First-principles data

Compound	System	Theory	Remark	Result
amorphous HfO2 with 6.7 OH per nm²	band of the O-H stretch of hydrogen-bonded OH bonded to two Hf (one mode per cell) at the reacting site after the step O-H* + SiMe3(NMe2) → O-SiMe3* + HNMe2, 1.2 nm² cell	rev-vdW-DF2	one small patch, and a learned potential made the glass; the product may have lower forms	average length of the stretching bonds 0.997 Å
β-Si3N4(0001) with surface densities of 6.0 nm⁻² for NH2 and 6.0 nm⁻² for NH	band of the symmetric N-H stretch of NH2 bonded to Si (one mode per cell) at the reacting site before the step N-H* + N-Hf(NH2)3* → (N)2Hf(NH2)2* + NH3 (earlier: HfCl4 binds at N-H and loses Cl as HCl, then NH3 replaces the grafted group's Cl with NH2, releasing HCl (three times)), in-plane cell area of 1.5 nm²	r²SCAN+rVV10	-	average length of the stretching bonds 1.014 Å; Cartesian IFC between the bonded atoms in the bond direction 41.0 eV/Å²
α-cristobalite SiO2(101) with 4.9 single silanols per nm²	band of the Si-O stretch of OH bonded to Si (mixed with the bend of OH bonded to Si; motion of the slab's own bonds; 6 modes per cell) at the reacting site before the step O-H* + Mo(NtBu)2(NMe2)2 → O-Mo(NtBu)2(NMe2)* + HNMe2, 1.6 nm² cell	DFT-PBEsol	-	average length of the stretching bonds 1.641 Å
adsorbate-free Ru(0001)	band of the Si-Cl stretch of Cl bonded to Si (mixed with the Ru-Si stretch of Si bonded to three Cl and Ru; one mode per cell) at the reacting site after the step SiCl4 → SiCl3* + Cl*, in-plane cell area of 1.0 nm²	DFT-PBEsol	the product may have lower forms	average length of the stretching bonds 2.064 Å
adsorbate-free Mo(110)	band of the Mo-C stretch of C bonded to three Mo and O (one mode per cell) at the reacting site after the step W(CO)6 → W(CO)5* + CO*, in-plane cell area of 1.1 nm²	r²SCAN+rVV10	the product may have lower forms	average length of the stretching bonds 2.163 Å; Cartesian IFC between the bonded atoms in the bond direction 7.8 eV/Å²; share of the assigned vibration in the band 55 %
Si(100)-(2×1), with one H on each dimer atom	band of the C-H stretch of CH bonded to two C and Si (one mode per cell) at the reacting site after the step Si-H* + CoCp2 → Si-C5H5* + CoH(C5H5), 1.2 nm² cell	r²SCAN+rVV10	the product may have lower forms	average length of the stretching bonds 1.097 Å; Cartesian IFC between the bonded atoms in the bond direction 29.5 eV/Å²
germanium (100)-(2×1) surface with one SH group and one hydrogen atom per dimer and the groups lined up on one side of the row	band of the Ge-H stretch of GeH bonded to three Ge (4 modes per cell) at the reacting site after the step S-H* + HfCl4 → S-HfCl3* + HCl, in-plane cell area of 1.3 nm²	r²SCAN+rVV10	the product may have lower forms	average length of the stretching bonds 1.533 Å; Cartesian IFC between the bonded atoms in the bond direction 15.8 eV/Å²
hydroxylated monoclinic ZrO2(-111) (bridging OH density 4.5 nm⁻²)	band of the Zr-O stretch of O bonded to Hf and Zr (mixed with the antisymmetric Zr-O stretch of O bonded to Hf and three Zr; one mode per cell) at the reacting site before the step O-H* + O-HfCl3* → (O)2HfCl2* + HCl (earlier: HfCl4 binds at O-H and loses Cl as HCl), in-plane cell area of 1.3 nm²	DFT-PBEsol	-	average length of the stretching bonds 2.004 Å
amorphous InGaZnO4 with 6.9 OH per nm²	band of the Al-O stretch of O bonded to Al, Ga and In (mixed with the In-O stretch of O bonded to Al, Ga and In; the lower in wavenumber of 2 such; one mode per cell) at the reacting site after the step O-H* + O-AlMe2* → (O)2AlMe* + CH4 (earlier: AlMe3 monomer binds at O-H and loses Me as CH4), 1.2 nm² cell	rev-vdW-DF2	one small patch, and a learned potential made the glass; the product may have lower forms	average length of the stretching bonds 1.843 Å
H-terminated diamond(111) (one H per surface C atom)	band of the antisymmetric Hf-N stretch of N bonded to two C and Hf (mixed with the torsion of CH3 bonded to N; skeletal bend at N bonded to two C and Hf; 2 modes per cell) at the reacting site after the step C-H* + Hf(NMe2)4 → C-Hf(NMe2)3* + HNMe2, in-plane cell area of 0.9 nm²	DFT-PBEsol	the product may have lower forms	average length of the stretching bonds 2.034 Å
hydroxylated α-Al2O3(0001), with 15.3 bridging OH per nm²	band of the Mo-F stretch of F bonded to Mo (mixed with the Al-O stretch of OH bonded to two Al; one mode per cell) at the reacting site before the step O-H* + (O)2MoF4* → (O)3MoF3* + HF (earlier: MoF6 binds at O-H and loses F as HF, then the grafted group loses F as HF to another O-H), 1.4 nm² cell	rev-vdW-DF2	-	average length of the stretching bonds 1.926 Å
bare Rh(111)	band of the Rh-C stretch of CH3 bonded to Al and Rh (one mode per cell) at the reacting site after the step AlMe3 → AlMe2* + Me*, 1.0 nm² cell	r²SCAN+rVV10	the product may have lower forms	average length of the stretching bonds 2.168 Å; Cartesian IFC between the bonded atoms in the bond direction 5.1 eV/Å²
adsorbate-free Ir(111)	band of the C-H stretch of CH bonded to two C and Co (5 modes per cell) at the reacting site after the step CoCp(CO)2 → Co(C5H5)(CO)* + CO*, in-plane cell area of 1.0 nm²	r²SCAN+rVV10	the product may have lower forms	average length of the stretching bonds 1.081 Å; Cartesian IFC between the bonded atoms in the bond direction 34.1 eV/Å²
adsorbate-free Al(111)	band of the Al-Cl stretch of Cl bonded to Al and Mo (mixed with the antisymmetric Mo-Cl stretch of Cl bonded to Al and Mo; Al-Mo stretch of Mo bonded to four Al and four Cl; 3 modes per cell) at the reacting site before the step MoCl4* → MoCl3* + Cl* (earlier: MoCl5 dissociates at its bond to Cl), in-plane cell area of 1.1 nm²	rev-vdW-DF2	-	average length of the stretching bonds 2.348 Å
TiN(100) (bare)	band of the antisymmetric C-H stretch of CH3 bonded to Si (4 modes per cell) at the reacting site after the step SiMe3Cl → SiMe3* + Cl*, in-plane cell area of 1.2 nm²	r²SCAN+rVV10	the product may have lower forms	average length of the stretching bonds 1.096 Å; Cartesian IFC between the bonded atoms in the bond direction 29.8 eV/Å²
bare GaAs(110)	band of the antisymmetric C-H stretch of CH3 bonded to Si (6 modes per cell) at the reacting site after the step SiMe3(NMe2) → SiMe3* + NMe2*, 1.4 nm² cell	r²SCAN+rVV10	the product may have lower forms	average length of the stretching bonds 1.094 Å; Cartesian IFC between the bonded atoms in the bond direction 30.0 eV/Å²
AlN(10-10), with one NH2 on each top Al and one H on each top N	band of the symmetric N-H stretch of weakly hydrogen-bonded NH2 bonded to Al (2 modes per cell) at the reacting site after the step N-H* + N-Hf(NH2)3* → (N)2Hf(NH2)2* + NH3 (earlier: HfCl4 binds at N-H and loses Cl as HCl, then NH3 replaces the grafted group's Cl with NH2, releasing HCl (three times)), 0.9 nm² cell	DFT-PBEsol	the product may have lower forms	average length of the stretching bonds 1.023 Å
clean SnO2(110) (rutile)	band of the Hf-Cl stretch of Cl bonded to Hf (one mode per cell) at the reacting site after the step HfCl4 → HfCl3* + Cl*, in-plane cell area of 1.3 nm²	r²SCAN+rVV10	the product may have lower forms	average length of the stretching bonds 2.303 Å; Cartesian IFC between the bonded atoms in the bond direction 15.9 eV/Å²
hydroxylated MgO(111), with 13.1 bridging OH per nm²	band of the antisymmetric N-C stretch of CH3 bonded to N (3 modes per cell) at the reacting site after the step O-H* + Hf(NMe2)4 → O-Hf(NMe2)3* + HNMe2, 0.9 nm² cell	rev-vdW-DF2	the product may have lower forms	average length of the stretching bonds 1.451 Å